Simulation summary

Formula; Symmetry; Case; Functional; Remark; Result
zinc blende gallium monoarsenide; No. 216; arsenic vacancy neighboring beryllium on the gallium site, in its lowest form at each charge; HSE06 hybrid DFT; -; "change in defect formation energy at -1.5% volumetric strain under hydrostatic deformation, charge state +2, Fermi level at the VBM 70 meV; change in defect formation energy at +1.5% volumetric strain under hydrostatic deformation, charge state +2, Fermi level at the VBM -76 meV; change in defect formation energy at -2% biaxial strain in the (001) plane, most favorable orientation, charge state +2, Fermi level at the VBM 228 meV; change in defect formation energy at +2% biaxial strain in the (001) plane, most favorable orientation, charge state +2, Fermi level at the VBM 125 meV; formation energy at -1% strain under [110] uniaxial stress relative to the unstrained crystal, charge state +2, energetically most favourable orientation, Fermi level at the valence band maximum 136 meV; formation energy at +1% strain under [110] uniaxial stress relative to the unstrained crystal, charge state +2, energetically most favourable orientation, Fermi level at the valence band maximum 30 meV"
aqueous-phase deprotonation step [Ba(C2H6O7P2)(H2O)7] → [Ba(C2H5O7P2)(H2O)6]⁻ + H2O + H⁺; -; ligand, in any protonation state: 1-hydroxyethane-1,1-diphosphonate; PBE0-D3(BJ)/SMD//B3LYP-D4 with no outer waters and a literature proton hydration energy; "the same calculation in ωB97M-V/SMD missed its lab check; the method's mean absolute error on like measurements is 4.1 log units"; pK_a at 25 °C 9.9
monoclinic ZrO2; P21/c; Cl on O's site next to Nb on Zr's site, charge 0, spin 1, on the O site with 3 Zr at a mean 2.09 Å, about C1 symmetry, nucleus: O with 3 Zr at 2.14 to 2.22 Å and 1 Nb at 2.18 Å, 2.18 Å from the atom with the most spin; HSE06 hybrid DFT; -; "isotropic ¹⁷O hyperfine constant A_iso -0.23 MHz; anisotropic part b of the ¹⁷O hyperfine interaction (A∥ = a_iso + 2b) 2.19 MHz; nuclear quadrupole coupling constant of ¹⁷O 0.59 MHz; η 0.61; Voronoi spin population of the atom 0.065 electrons; integrated p spin density inside the atomic PAW sphere 0.017 electrons"
H/Si(100)-(2×1) with H-Si-Si-H dimers; -; "etch step (*Si)2(*SiH)SiH + H(g) → (*Si)2SiH2 + *SiH• (H• breaking the Si-Si dimer bond; biaxially strained by +2%), 1.23 nm² cell"; r2SCAN+rVV10; -; ZPE correction to ΔE_rxn (product relative to separated reactants) 0.17 eV
hydrogen interstitial (H_i) in a-InGaZnO4 quenched at a rate of 3 K/ps; -; Fermi level at the conduction band minimum, against ½H2; HISS; "a learned potential made the glass; the activation energy is too high, to judge by measurements"; spread (σ) between samples of the lowest formation energy plus long-range migration barrier, charge +1 0.12 eV
amorphous indium gallium zinc oxide with an atomic ratio of In:Ga:Zn = 1:1:2; -; "O atom (bonded to 1 In and 2 Ga; 3.39 Å from the defect) at interstitial H (charge +1; as a hydroxyl; nearest metals Ga at 2.5 Å, In at 2.6 Å, In at 2.7 Å, Ga at 2.9 Å and Zn at 3.0 Å)"; r2SCAN meta-GGA; "not checked against measurements; a learned potential made the glass; without the cell's charged background, about 0.2 eV higher per unit of positive charge; with the core hole its sign may differ"; "initial-state oxygen 1s core-electron binding energy minus its mean value in the film without defects 0.80 eV; ΔEB(O 1s, initial state) with respect to the same site in the defect-free cell 0.02 eV"
CCCHC(CF)O adsorbed on θ-CuAl2(101) (Al/Cu-terminated); -; -; rev-vdW-DF2; this method missed its lab check; formation energy referenced to gas-phase CH4, H2O, HF and H2 8.00 eV
clean Co(0001) surface; -; Hf atom (bonded to 10 C and 2 Cl, and to 2 Co of the surface) of intact adsorbed HfCp2Cl2, coverage 1.19 per nm²; RPBE ΔSCF on r2SCAN+rVV10 geometries; "its lab check passed, but had no case like this; its calibration, in a metal, may not carry over; less sure for a transition metal in a compound"; Hf 4f7/2 core-level binding energy relative to EF (calibrated against one experimental peak) 16.30 eV
α-cristobalite SiO2(101) surface with 4.9 single silanol groups per nm²; -; "band of the O-H stretch of weakly hydrogen-bonded OH bonded to Si (the higher in wavenumber of 2 such; one mode per cell) at the reacting site after the step O-SiMe3* + ZnEt2 → O-ZnEt* + SiMe3Et (earlier: SiMe3(NMe2) binds at O-H and loses NMe2 as HNMe2), 1.6 nm² cell"; rev-vdW-DF2; "not checked against measurements; the product may have lower forms"; IR intensity per cell from the dynamic dipole normal to the surface 81 km/mol
the gas-phase protolysis Si(OCH3)4 + PH3 → CH3OSi(OCH3)(PH2)OCH3 + CH3OH; -; -; transition-state theory with Eckart tunneling on PW6B95-D3(BJ)//ωB97X-D3(BJ); the same calculation in ωB97M-V missed its lab check on rates; "common logarithm of the high-pressure limiting rate coefficient in cm³ molecule⁻¹ s⁻¹ at 100 °C -43.0; common logarithm of the high-pressure limiting rate coefficient in cm³ molecule⁻¹ s⁻¹ at 200 °C -36.7; common logarithm of the high-pressure limiting rate coefficient in cm³ molecule⁻¹ s⁻¹ at 300 °C -32.6; common logarithm of the high-pressure limiting rate coefficient in cm³ molecule⁻¹ s⁻¹ at 400 °C -29.6"
HfB2; P6/mmm; Fe on B's site; optB86b-vdW on r2SCAN geometries; -; local magnetic moment on Fe 0.37 μ_B
reaction of adsorbed cyclo[C(CH2)CHCHCHCH] with adsorbed O to adsorbed cyclo[C(CH)CHCHCHCH] and OH on Rh(100); -; -; RPBE//rev-vdW-DF2; -; activation energy relative to the separately adsorbed reactants 1.53 eV
4H-SiC; P63mc; C on Si's site next to Mg on Si's site, 4H polytype, charge 0, spin 1, on the hexagonal site of Si and the quasi-cubic site of Si, about C1 symmetry, nucleus: C with 3 Si at 1.82 to 1.83 Å and 1 Mg at 2.09 Å, 3.12 Å from the atom with the most spin; r2SCAN on HSE06 geometries; the ground state is unsure; Voronoi spin population of the atom 0.163 electrons
amorphous In-Ga-O with In:Ga = 1:5; -; "O atom (bonded to 1 In and 2 Ga; 3.62 Å from the defect) at an O vacancy holding two H (charge 0; as two H on metals; the missing O was bonded to 3 Ga; nearest metals Ga at 1.9 Å, Ga at 1.9 Å, Ga at 2.1 Å, Ga at 3.1 Å and Ga at 3.6 Å)"; r2SCAN meta-GGA; "not checked against measurements; a learned potential made the glass; with the core hole its sign may differ"; "initial-state oxygen 1s core-electron binding energy minus its mean value in the film without defects -0.25 eV; ΔEB(O 1s, initial state) with respect to the same site in the defect-free cell 0.01 eV"
NaCl-type MgO with 4 Be substituted for Mg per 16 formula units; -; one quasi-random cell, (001) film clamped to the lattice of TiN, space group P1, pseudocubic axes a ≤ b; DFT (PBEsol); "not checked against measurements; the film keeps a shear from its dopants' order"; "lattice parameter a 4.192 Å; b-axis length 4.197 Å; lattice parameter c 4.176 Å"
hydroxylated (-111) face of monoclinic-phase HfO2 bearing 2.3 terminal and 2.3 bridging OH groups per square nanometer; -; "surface O atom (bonded to H and Hf, and to Fe of the adsorbate; accepting an H bond from O; 0.1 Å above the adsorbate-free surface's top heavy atom) beside the adsorbed product of the step Fe(CO)5 → Fe(CO)4* + CO, coverage 0.76 per nm²"; r2SCAN ΔSCF on r2SCAN+rVV10 geometries; "its lab check passed, but had no case like this; the product may have lower forms; less sure, as electrons probably drifted into a level that the hole pulls down"; "O 1s core-level binding energy (CLBE, from the surface's pre-adsorption vacuum level, aligned to one measured peak) 536.77 eV; O 1s core-level shift with respect to the substrate line 1.56 eV; relaxation contribution to the O 1s chemical shift with respect to the substrate peak 0.73 eV"